DFT results

Crystal & Space group & Method & Electronic density of states near the Fermi level (within about 0.2 eV) [states/eV per atom] & Mean Fermi speed [10⁵ m/s] \\
\hline
HfMoN2 & P-6m2 & PBE & 0.638 & 2.712 \\